DFT results

When a gallium vacancy defect in GaN (charge -3, atom: Ga with 4 N at 1.85 to 1.99 Å, 3.1 Å from the defect) is calculated with r2SCAN ΔSCF (remark: such values missed their lab check, which had only other elements), the Ga 2p core-electron binding energy shift (ΔCEBE) relative to the pristine lattice is -1.43 eV, the initial-state term of ΔE_B(Ga 2p) (defective minus perfect crystal) is -1.42 eV and the screening contribution to the Ga 2p binding-energy shift with respect to the pristine crystal is -0.01 eV.

We ran DFT-r2SCAN on a defect pair of a nitrogen substitutional on carbon and a boron substitutional on silicon in 4H-SiC (4H polytype, charge 0, on the Si site with 4 C at 1.89 to 1.90 Å and the C site with 4 Si at 1.88 to 1.90 Å) (remark: such values missed their lab check; the frozen core may make Si's shifts 10 to 20% too large) and found that its initial-state E_B(defective) − E_B(pristine) for Si 2p, averaged over 3 atoms 2.4 Å from the defect center is 0.35 eV, its initial-state E_B(defective) − E_B(pristine) for Si 2p, averaged over 2 atoms 3.1 Å from the defect center is -0.02 eV and its initial-state E_B(defective) − E_B(pristine) for Si 2p, averaged over 3 atoms 3.8 Å from the defect center is -0.02 eV.

We ran HSE06 on r2SCAN geometries on an In atom (bonded to 6 O; 2.75 Å from the defect) at interstitial H (charge +1; as a hydroxyl; nearest metals Zn at 2.4 Å, In at 2.7 Å, In at 2.9 Å, In at 2.9 Å and In at 2.9 Å) in amorphous In-Ga-Zn oxide (In:Ga:Zn = 5:1:3) (remark: such values missed their lab check, which had only other elements; a learned potential made the glass; includes a lasting rearrangement of the glass) and found that its ¹¹⁵In nuclear quadrupole coupling constant (C_Q) is 257 MHz.

When the aqueous cleavage of the Si-F bond of Si(OH)3-F by water (3 further explicit waters, in pure water, associative path) is calculated with LC-ωPBE-D3(BJ)/SMD//B3LYP-D4 (remark: this method missed its lab check), the G(reactant complex) − G(separated reactants) at 25 °C is 8.8 kJ mol⁻¹, the relative Gibbs free energy of TS1 (Si-O bond forming and 2 H transfers, 25 °C, separated reactants set to zero) is 55.5 kJ mol⁻¹, the ΔG(separated reactants → intermediate adduct) at 25 °C is 44.7 kJ mol⁻¹, the ΔG of TS2 vs. separated reactants (Si–F cleavage, 25 °C) is 76.8 kJ mol⁻¹ and the Gibbs free energy of the product complex relative to the separated reactants at 25 °C is 24.1 kJ mol⁻¹.

When one Ar atom in amorphous silicon nitride with 20 at.% incorporated H (SiN:H, simulated as Si44N62H26) (at one cell's lowest site, centred 3.26 Å from the nearest atom of the undisturbed glass, closest contact Ar to H 3.26 Å) is calculated with r2SCAN on r2SCAN+rVV10 geometries (remark: not checked against measurements; the glass is a bond-switching model), the incorporation energy E_inc (free-gas reference, negative means bound) is -0.10 eV.

We ran r2SCAN+rVV10 on the reaction Hf-O + HCl → Hf-Cl + H-O of one molecule with one Hf-O bond in a-HfO2 (at one 2.1 Å bond picked as typical, with the attacked Hf bonded to 7 O, and the leaving O to 3 Hf at angles of 110° and 118° to the bond) (remark: this method missed its lab check on reaction energies; a learned potential made the glass; other bonds change too; the search is unsure in glasses with a metal; the molecule falls apart with no barrier; the attacked bond doesn't fully break) and found that its ΔG_rxn (25 °C, each gas at 1 bar) is 2.11 eV, its ΔG_rxn (400 °C, each gas at 1 bar) is 2.73 eV and its ΔG_rxn (900 °C, each gas at 1 bar) is 3.52 eV.

We ran HSE06 on r2SCAN geometries on InP (F-43m) with Sn on 3.7% of the In sites (7.3×10²⁰ cm⁻³) (periodic array of neutral dopants, at the undoped r2SCAN+rVV10 lattice, no spin-orbit coupling) (remark: not checked against measurements; the Fermi level is uncertain; the sampled k-points may miss some valleys) and found that its Fermi energy measured from the bottom of the conduction band is 1.125 eV.

We ran B2GP-PLYP-D3(BJ)//ωB97X-D3(BJ) on the gas-phase dissociative ionization e⁻ + SiMe2(OEt) → SiMe2⁺ + OEt + 2 e⁻ (remark: not checked against measurements; a structure keeps a stray imaginary mode) and found that its reaction threshold energy from thermochemistry at 0 K is 11.46 eV.

When a pair of neutral Cr and Os atoms in vacuum (lowest electronic state found, positive if the Os end is positive) is calculated with scalar-relativistic r2SCAN, the permanent dipole moment (PDM) at R = 0.7 Å is -1.91 D, the permanent dipole moment (PDM) at R = 0.8 Å is -1.59 D, the permanent dipole moment (PDM) at R = 0.9 Å is -1.56 D, the permanent dipole moment (PDM) at R = 1 Å is -1.60 D, the permanent dipole moment (PDM) at R = 1.1 Å is -1.78 D and the permanent dipole moment (PDM) at R = 1.2 Å is -0.10 D.

We ran r2SCAN+rVV10//rev-vdW-DF2 on the elementary step H2O(ads) + Cl(ads) → HCl(ads) + OH(ads) on the Al-terminated (110) surface of Al3Ti (remark: the same calculation in rev-vdW-DF2 missed its lab check; a lower minimum lies just before the saddle) and found that its ΔE‡ from the separately adsorbed reactants is 0.65 eV.

We ran ωB97M(2)//PBE0-D3(BJ) on the gas-phase reaction TeCl2 + H2O → TeCl(OH) + HCl (remark: not checked against measurements; the barrier from the reactants' complex may be much higher) and found that its H_TS − ΣH(separated reactants) at 298 K, one step is 53.1 kJ mol⁻¹.

When monoclinic (P21/c) HfO2 with Ta on 6.25% of cation sites and N on 3.12% of anion sites (stress-free, one quasi-random Hf30Ta2O62N2 cell) is calculated with HSE06 on r2SCAN+rVV10 geometries (remark: not checked against measurements), the energy referenced to the polar Pca21 structure is -78.2 meV per formula unit.

We ran transition-state theory on r2SCAN+rVV10 on the reaction [C2H5O]* + Mo(cht)(CO)3 → [C2H5O]Mo(cht)(CO)2* + CO (Mo(cht)(CO)3 = tricarbonyl(cycloheptatriene)molybdenum) at a full inhibitor layer of ethanol (bound by EtOH → C2H5O* + ½ H2; 5.9 per nm²), less one molecule per cell, on bare Mo(110) slab (1.54 nm² cell, gas at 10 Pa) (remark: not checked against measurements; from a constrained structure, not a true saddle; the reference layer relaxed to a lower form; the top may be a constrained point on the way into the layer; with estimated vibrations) and found that its log10(ν / s⁻¹) of the reaction out of the adsorbed state at 250 °C is 10.1 and its log10 of the surface reaction rate constant relative to the adsorbed state, k in s⁻¹, T = 250 °C is -1.2.

When a Si atom (in C2H6Si; bonded to 2 C, and to 2 Ru of the surface) of reacted SiMe2Cl2 (split into C2H6Si (on Ru) and 2 × Cl (on Al and Ru)) on RuAl(110) (clean surface) (coverage 1.00 per nm²) is calculated with RPBE ΔSCF on r2SCAN+rVV10 geometries (remark: not checked against measurements; other products may be lower), the core-level Si 2p3/2 binding-energy shift (relative to Si bonded to 2 C and 2 Cl in gaseous SiMe2Cl2, after adding the adsorbate-free surface's work function) is -4.07 eV.

When a pair of neutral Be and B atoms in vacuum (lowest electronic state found, head-on collision, by centre-of-mass energy) is calculated with scalar-relativistic LDA (remark: not checked against measurements), the turning-point distance for a collision energy of 1000 eV is 0.1443 Å and the turning-point distance for a collision energy of 3000 eV is 0.0666 Å.

When an ordered monolayer of the thiol C11H25NS (R-SH → RS* + H*, R = 11-aminoundecyl, H* on a surface anion) on bare (111)-oriented Cu2O surface (3.23 molecules per nm², 1 per cell) is calculated with rev-vdW-DF2 (remark: this kind of calculation missed its lab check; such tilts were far too large; a non-stoichiometric surface may be more stable; includes a rearrangement of the surface), the tilt angle of the tails relative to the surface normal is 52 degrees.

When gaseous RuCp (name: (cyclopentadienyl)ruthenium) is calculated with CCSD(T)//ωB97X-D3(BJ), the ionisation energy (vertical) is 5.64 eV.

We ran r2SCAN+rVV10 on free-standing 2H-phase MoTe2 monolayer with one Te atom replaced by CH and found that its equilibrium charge state at midgap is -1 e.

We ran r2SCAN+rVV10 on the reaction HCl(g) → HCl(surface, split or whole) on hydroxylated monoclinic ZrO2(-111) with 4.5 μ-OH per nm², after adsorbing 1.5 HCl/nm² (1.33 nm² cell) (remark: not checked against measurements; a rebuilt layer, which a real surface needn't reach) and found that its mean reaction energy between zero coverage and this coverage is -1.84 eV and its average reaction energy from 0.8 per nm² to this coverage is -1.85 eV.

We ran LAK on r2SCAN geometries on a Ga atom (neighbours O at 1.81, 1.81 and 1.92 Å; nearest metal Zn at 2.55 Å; 3.02 Å from the defect) with the most spin in its sphere at an O vacancy holding one H (charge 0; as H on metal; the missing O was bonded to 2 Ga and 1 Zn; nearest metals Zn at 1.6 Å, Ga at 1.8 Å, Zn at 3.0 Å, Ga at 3.0 Å and Zn at 3.4 Å) in amorphous Ga-Zn-O with Ga:Zn = 1:2 (remark: not checked against measurements; a learned potential made the glass; the isotropic part lacks core polarization; this form is never the stable one in HSE06) and found that its A_iso(⁶⁹Ga) is 1093 MHz, its ⁶⁹Ga hyperfine tensor principal component with the smallest absolute value is 1017 MHz, its ⁶⁹Ga hyperfine principal value (intermediate in magnitude) is 1024 MHz and its ⁶⁹Ga hyperfine coupling A_zz (largest-magnitude principal value) is 1238 MHz.

We ran DFT-HSE06 on a defect pair of the manganese interstitial and substitutional boron in Si (charge 0, spin 2, about Cs symmetry, nucleus: Si with 4 Si at 2.36 to 2.41 Å and 1 Mn at 2.76 Å, 2.76 Å from the atom with the most spin) (remark: the isotropic part lacks core polarization) and found that its smallest-magnitude principal value of the ²⁹Si hyperfine tensor is -4.13 MHz, its median-magnitude eigenvalue of A(²⁹Si) is -4.65 MHz and its largest-magnitude principal value of the ²⁹Si hyperfine tensor is -8.62 MHz.

When wurtzite GaN alloyed with Sc at 8.33% of the cation sites ((0001) film at 0% biaxial strain, one quasi-random Ga44Sc4N48 cell, lowest unconstrained path found for polarization reversal in 48 formula units) is calculated with r2SCAN+rVV10 (remark: not checked against measurements), the ferroelectric switching barrier is 109.8 meV per formula unit.

When a phosphorus substitutional on silicon in β-Si3N4 (net spin 1 μB at charge 0 and 0 μB at charge -1, in a metastable form at charge 0) is calculated with r2SCAN + one-dimensional multiphonon theory with HSE06 coupling (remark: one charge is never the lowest (negative U); it has rearranged away from the named sites; one vibration describes it poorly; other routes probably dominate; such values missed their lab check badly, and real capture can be far faster), the direct multiphonon hole capture cross-section at room temperature, charge state -1 is 2.2e-16 cm².

We ran ωB97M-V without VV10//ωB97X-D3(BJ) on gaseous GaCl2(OH) (name: dichloro(hydroxo)gallium) (remark: not checked against measurements) and found that its mean static electronic polarizability volume α′ is 8.70 Å^3.

When InP (F-43m, #216) (in shear on (111) along [-1-12], other stresses relaxed) is calculated with DFT-r2SCAN, the lowest Christoffel eigenvalue ρv² over all propagation directions at 21% shear strain is 5.3 GPa and the lowest Christoffel eigenvalue ρv² over all propagation directions at 28% shear strain is 0.6 GPa.

When an intermediate of the gas-phase reaction Ru(cyclo[CHCHCHCHN])(EtCp) + Si(NH2)4 → Ru(EtCp)(NH2) + Si(NH2)3(cyclo[NCHCHCHCH]) (singlet, whose only reacting bonds are the old Si-N and the new Ru-N; second reactant: a molecular model of an amino group; surface modeled: silicon nitride) is calculated with PW6B95-D3(BJ)//ωB97X-D3(BJ) (remark: not checked against measurements), the relative enthalpy at 298 K (vs. separated reactants) is 74.7 kJ mol⁻¹.

When a C atom (in C3H8HfN; bonded to 2 H, N and C) of the adsorbed product of the step O-H* + (O)2Hf(NEtMe)2* → (O)3Hf(NEtMe)* + HNEtMe (earlier: Hf(NEtMe)4 binds at O-H and loses NEtMe as HNEtMe, then the grafted group loses NEtMe as HNEtMe to another O-H) on a-SiO2 (4.1 OH/nm²) (coverage 0.69 per nm²) is calculated with r2SCAN ΔSCF on r2SCAN+rVV10 geometries (remark: its lab check passed, but had no case like this; one small patch, and a learned potential made the glass; the surface is metastable, as it has a lower form; the product may have lower forms), the C 1s BE (vs. E_vac of the adsorbate-free surface, one-point calibration to experiment) is 291.34 eV.

We ran RPBE//r2SCAN+rVV10 on the reaction HfCpCl3 → C5H4Cl3Hf* + H* (by C-H scission; HfCpCl3 = trichloro(cyclopentadienyl)hafnium) on bare Ru(0001) (1.01 nm² cell) (remark: r2SCAN+rVV10 missed its lab check on barriers) and found that its apparent activation energy relative to the separated reactants is 0.70 eV.

When N_Se at the (111) CTB in ZnSe (F-43m, #216) (a rotation twin, charge -1) is calculated with DFT-r2SCAN (remark: not checked against measurements), the dopant segregation energy at the site closest to the fault plane, taken from the side of the polar fault with the lower dopant energy, negative values meaning segregation is favored is 0.026 eV and the dopant segregation energy at the most favorable site near the fault, taken from the side of the polar fault with the lower dopant energy, negative values meaning segregation is favored is 0.008 eV.

When the gas-phase dissociation MoCpBr2⁻ → MoCpBr⁻ + Br is calculated with ωB97M-V//ωB97X-D3(BJ) (remark: not checked against measurements), the dissociation energy D_0 is 4.19 eV.

When the reaction CH3CH2C* → CH3CHC* + H* on Si-terminated TaSi2(10-12) is calculated with harmonic transition-state theory on rev-vdW-DF2 (remark: this method missed its lab check on barriers), the base-10 logarithm of the forward reaction rate constant in s⁻¹ at 200 °C is 6.4, the base-10 logarithm of the forward reaction rate constant in s⁻¹ at 300 °C is 7.5, the base-10 logarithm of the forward reaction rate constant in s⁻¹ at 400 °C is 8.3 and the log10(k_rev/s⁻¹) at 300 °C, per site at unit coverages is 7.2.

We ran PBE0-D3(BJ)//ωB97X-D3(BJ) on the ionizing collision of an electron with a free InCl3 molecule producing InCl2 + Cl⁺ + 2e (remark: not checked against measurements) and found that its reaction threshold energy from thermochemistry at 0 K is 16.56 eV.